First-principles data

compound & system & method & remark & coverage-induced change in adsorption energy from the clean surface (positive if weaker) [eV] \\
\hline
HCl(ads) on N-precovered Mo(110) with an N areal density of 8.0 × 10^14 cm⁻² & 1.12 nm² cell & optB88-vdW//rev-vdW-DF2 & the same calculation in rev-vdW-DF2 missed its lab check on clean surfaces; an adsorbed state may be short-lived; it binds differently on the clean surface & 0.02 \\
atomic H adsorbed on Ru(0001) precovered with 2.5 chd per nm² & 1.59 nm² cell, chd: 1,3-cyclohexadiene & r2SCAN+rVV10//rev-vdW-DF2 & the same calculation in rev-vdW-DF2 missed its lab check on clean surfaces; the clean surface's cell may differ in width & 0.14 \\